Q: What does PBE0-D3(BJ)//ωB97X-D3(BJ) give for the reaction SiH(OH)3(g) + e⁻ → Si(OH)3⁺(g) + H(g) + 2e⁻ (remark: not checked against measurements)?
A: The thermochemical threshold at 0 K is 10.71 eV.

Q: What does r2SCAN give for an O atom (bonded to 2 In and 1 Ga; 3.65 Å from the defect) at interstitial H (charge -1; as a hydroxyl; nearest metals Ga at 2.2 Å, Zn at 2.2 Å, Ga at 2.5 Å, Zn at 2.6 Å and In at 3.1 Å) in amorphous oxide with a metal composition of In:Ga:Zn = 4:2:3 (remark: such values missed their lab check; a learned potential made the glass; metals trap two of the electrons, and in HSE06 such forms are almost never as stable as charge +1; includes a lasting rearrangement of the glass)?
A: The NQCC C_Q for ¹⁷O is 3.57 MHz and the quadrupolar asymmetry is 0.55.

Task: estimate the r²SCAN+rVV10 result for In-substituted wurtzite Al0.75Sc0.25N (12.5% cation-site substitution) (σ = 0, single SQS configuration, Al30Sc12In6N48).
Answer: CN_eff(Al) 4.0, average first-shell bond length of Al 1.907 angstrom, CN_eff(In) 4.0, average first-shell bond length of In 2.128 angstrom, CN_eff(Sc) 4.0 and average first-shell bond length of Sc 2.082 angstrom

Q: What does r²SCAN+rVV10 on rescaled rev-vdW-DF2 geometries give for the P_Mo substitutional defect in the outermost plane of the stepped Mo(321) facet (remark: the same calculation in rev-vdW-DF2 missed its lab check on pure metals)?
A: The formation energy of substitutional P at the Mo site relative to PH3(g) − 3/2 H2(g) and Mo(s) is -2.95 eV and the impurity segregation energy, E(this site) − E(same site type 4.0 Å deep) is -3.04 eV.

Q: What does PBEsol give for the (41-52) twin boundary in WC-type MoP (remark: not checked against measurements)?
A: The separation energy is 3.28 J m⁻².

Task: estimate the transition-state theory on HSE06-D3(BJ)//r²SCAN+rVV10 result for the reaction Ru(chd)(CO)3 → Ru(chd)(CO)2* + CO (Ru(chd)(CO)3 = tricarbonyl(1,3-cyclohexadiene)ruthenium) at a full inhibitor layer of acetic acid (bound by AcOH + OH* → C2H3O2* + H2O; 3.4 per nm²) on a-SiO2 with an OH site density of 4.1 sites/nm² (1.45 nm² surface unit cell, gas-phase pressure of 10 Pa) (remark: not checked against measurements; one patch of a glass that a learned potential made; the slab has a lower form; with estimated vibrations).
Answer: Arrhenius Ea of the reaction from the adsorbed state at 250 °C 1.62 eV, lg(k/s⁻¹) for the reaction starting from the adsorbed state, 250 °C -1.6, base-10 logarithm of the reverse rate coefficient in s⁻¹ at 250 °C 10.6, Ea,des of the gaseous product at 250 °C (Arrhenius) 0.26 eV, log10 of the desorption rate constant of the gaseous product in s⁻¹ at 250 °C 11.0 and log10 of the reactive sticking probability at 250 °C -13.7

Q: What does r²SCAN on r²SCAN+rVV10 geometries give for an O atom (in a molecule with no bond to the surface; bonded to C; accepting 3 H bonds from O) of intact adsorbed hexafluoroacetylacetone (enol) on hydroxylated α-Al2O3(0001) (15.3 bridging OH/nm²) (adsorbed at an areal density of 0.73/nm²) (remark: at best metastable, as a reacted form is lower; less sure, as electrons probably drifted into a level that the hole pulls down; a charge-transfer final state, so the main line may lie higher)?
A: The final-state partial charge on O from Bader analysis, including the charge of the core hole is -0.71 e and the gain in QTAIM electron population of the adsorbate due to the core hole (exaggerates the charge transfer) is 0.41.

Q: What does PBE0-D3(BJ)//ωB97X-D3(BJ) give for (SiF3)2O → SiF3OSiF2 + F (gas phase) (parent molecule: hexafluorodisiloxane) (remark: not checked against measurements)?
A: The BDE at 0 K is 6.75 eV.

Task: estimate the optB88-vdW//rev-vdW-DF2 result for the AlH(CH3)2* + TiF4* ⟶ AlH(CH3)2F* + TiF3* step at the Al-terminated γ-TiAl (110) slab (remark: this method puts whole depositions too far uphill).
Answer: ΔE_rxn (species adsorbed separately) 0.41 eV

Task: estimate the ωB97M-V//r²SCAN+rVV10 result for RuCp2 adsorbed on fluorinated monoclinic HfO2(-111), with 18.3 F per nm² (coverage 0.76 per nm², intact) (remark: not checked against measurements; the surface is metastable, as it has a lower form).
Answer: adsorption energy (negative if bound) -0.67 eV

Task: estimate the HSE06 ΔSCF on r²SCAN+rVV10 geometries result for a Ta atom (bonded to 5 O) of gaseous pentamethoxotantalum (Ta(OMe)5) (gas phase, single molecule) (remark: its lab check passed, but lacked some of these elements; less sure for a transition metal in a compound).
Answer: Ta 4f7/2 binding energy shift relative to Ta bonded to 5 Cl in gas-phase TaCl5 -2.38 eV

Task: estimate the LAK on r²SCAN geometries result for an O atom (bonded to 4 In; 3.93 Å from the defect) at interstitial H (charge -1; as a hydroxyl; nearest metals Zn at 2.4 Å, Zn at 2.5 Å, In at 2.5 Å, In at 2.9 Å and In at 3.3 Å) in amorphous In-Ga-Zn oxide (In:Ga:Zn = 5:1:3) (remark: such values missed their lab check; a learned potential made the glass; it may ionize in a larger cell; metals trap two of the electrons, and in HSE06 such forms are almost never as stable as charge +1; includes a lasting rearrangement of the glass).
Answer: NQCC C_Q for ¹⁷O -1.49 MHz

Task: estimate the r²SCAN+rVV10 result for defective TiO2 (structure type α-PbO2) with 1 O missing and 2 Ti substituted by B in 12 f.u. (energetically preferred among sampled configurations, mechanically free) (remark: this method missed its lab check; the rutile cell is partly reconstructed; the rutile cell can't hold a distortion that may lower it; these methods wrongly put other TiO2 phases below rutile; the α-PbO2-type cell's phonons weren't tested).
Answer: total energy referenced to the rutile polymorph -3.4 meV per formula unit

Q: What does transition-state theory on PBE0-D3(BJ) give for the gas-phase reaction W(OtBu)6 + H2O → W(OH)(OtBu)5 + tBuOH (remark: not checked against measurements; the barrier from the reactants' complex may be much higher)?
A: The log10 of the pseudo-first-order rate constant in s⁻¹ at 100 Pa of co-reactant and 200 °C is -17.8, the log10 of the pseudo-first-order rate constant in s⁻¹ at 100 Pa of co-reactant and 300 °C is -14.5 and the log10 of the pseudo-first-order rate constant in s⁻¹ at 100 Pa of co-reactant and 400 °C is -12.2.

Task: estimate the r2SCAN result for the P_{Ga} defect in beta-gallium(III) oxide (charge +2, on the Ga site with 4 O at 1.84 to 1.87 Å, atom: O with 1 P at 1.55 Å and 1 Ga at 2.14 Å, 1.6 Å from the defect).
Answer: QTAIM atomic charge of O in the ground state -1.50 e and Δq_Bader(O) relative to the pristine bulk -0.19 e

Task: estimate the r2SCAN result for Re segregant at the N-terminated Mo(110)/WC-type TaN(0001) coincidence interface (solute substitution for Mo at a distance of 3.1 Å from the interface plane, one solute per 1.05 nm², 15:14 surface-cell coincidence, 0.4° rotation, strain on TaN 1.4% and -0.7%) (remark: not checked against measurements; an idealized interface, with no sites tried inside the TaN).
Answer: energy of the segregated solute minus that of the solute on a substitutional site in bulk Mo -0.19 eV

Task: estimate the PBE0-D3(BJ) on r²SCAN+rVV10 geometries result for one triplet O2 molecule in porous low-k organosilicate glass (SiCOH) with two methyl groups per three Si atoms (simulated as Si27C18O45H54) (at the minimum-energy site of one simulation cell, centre 2.64 Å from the closest atom of the guest-free glass, closest contact O···H = 2.70 Å) (remark: not checked against measurements; the glass is a bond-switching model; the search can miss sites where the gas takes an electron or reacts).
Answer: E_sol (vs. free gas, < 0 if bound) -0.16 eV

Q: What does HSE06 on r²SCAN geometries give for a Zn atom (neighbours O at 1.79, 1.82 and 2.27 Å; nearest metal Zn at 2.90 Å; 2.9 Å from the defect) at an O vacancy (charge +1; the missing O was bonded to 1 In, 1 Ga and 2 Zn; nearest metals Zn at 2.1 Å, Ga at 2.2 Å, In at 2.4 Å, Zn at 2.9 Å and Zn at 2.9 Å) in a-InGaZnO4 (low density, 4.75 g/cc) (remark: not checked against measurements; a learned potential made the glass; the isotropic part lacks core polarization; this form is never the stable one in HSE06)?
A: The isotropic ⁶⁷Zn hyperfine coupling constant is -20.2 MHz, the principal ⁶⁷Zn HFCC (smallest in magnitude) is -18.2 MHz, the ⁶⁷Zn HFC tensor principal value of intermediate magnitude is -19.0 MHz and the principal ⁶⁷Zn hyperfine coupling constant of largest magnitude is -23.3 MHz.

Task: estimate the r²SCAN with a full core hole result for an O atom (neighbours Ga at 1.86 Å (which has 4 O), Zn at 1.93 Å (4 O), Zn at 1.98 Å (4 O), Zn at 2.27 Å (4 O); 2.73 Å from the defect) at an O vacancy (charge 0; the missing O was bonded to 1 Ga and 2 Zn; nearest metals Ga at 1.5 Å, Zn at 1.6 Å, Zn at 1.7 Å, Zn at 3.2 Å and Ga at 3.3 Å) in amorphous In-Ga-Zn oxide (In:Ga:Zn = 1:1:2) (1 eV broadening, energy scale calibrated to ZnO's measured peak) (remark: not checked against measurements; a learned potential made the glass).
Answer: O K-edge σ_abs at peak 1 of 2 1.20 Mb and O K-edge absorption cross section at the 2nd of 2 peaks 0.36 Mb

Q: What does r²SCAN+rVV10 give for the Nb_{Ge} defect in alpha-germanium telluride (remark: the spin is unsure)?
A: The number of singly occupied orbitals in the +2 charge state is 1, the number of singly occupied orbitals in the +1 charge state is 2, the number of singly occupied orbitals in the 0 charge state is 3, the local magnetic moment on the Nb atom in charge state +2, within its PAW sphere is 0.95 Bohr magnetons, the local magnetic moment on the Nb atom in charge state +1, within its PAW sphere is 1.46 Bohr magnetons and the local magnetic moment on the Nb atom in charge state 0, within its PAW sphere is 1.89 Bohr magnetons.

Task: estimate the PBEsol result for monoclinic (P21/c) HfO2 with La on 6.25% of the cation sites and compensating vacancies on 1.56% of the O sites (clamped to the polar phase's (001) plane at -2% biaxial strain, in its own lowest orientation, one quasi-random Hf30La2O63 cell) (remark: not checked against measurements).
Answer: smallest pseudocubic lattice constant 4.943 angstrom, intermediate pseudocubic lattice constant 5.154 angstrom and longest cell edge in the pseudocubic setting 5.359 angstrom

Q: What does CCSD(T)//ωB97X-D3(BJ) give for the gas-phase dissociative ionization e⁻ + NH2OH → H2NO⁺ + H + 2 e⁻ (parent molecule: hydroxylamine)?
A: The thermochemical threshold at 0 K is 12.30 eV.

Task: estimate the r²SCAN with HSE06 band edges result for the Na_{C} defect in 4H-silicon carbide (Wyckoff 2b site with 4 Si neighbours, mean distance 1.88 Å, under the most favourable growth conditions, Δμ_Na = -0.14 eV and Δμ_C = -0.59 eV relative to the elemental phases) (remark: a lower state may be missing; not converged with the cell's size; not checked against measurements).
Answer: defect formation energy at the valence band maximum (q = +1) 7.09 eV

Q: What does LAK on r²SCAN geometries give for an O vacancy (charge +1; the missing O was bonded to 2 In and 1 Ga; nearest metals Ga at 1.6 Å, In at 2.0 Å, Zn at 3.2 Å, Zn at 3.3 Å and In at 3.3 Å) in amorphous In-Ga-Zn oxide (In:Ga:Zn = 5:1:6) (remark: not checked against measurements; a learned potential made the glass; this form is never the stable one in HSE06)?
A: The standard deviation of the full EPR spectrum due to In, Ga and H hyperfine splittings is 149.6 mT, the residual In, Ga and H hyperfine-induced ESR width without the dominant nucleus (SD of the full spectrum about its centre) is 27.0 mT and the spin participation ratio (as a fraction of a cell of about 160 atoms) is 0.059.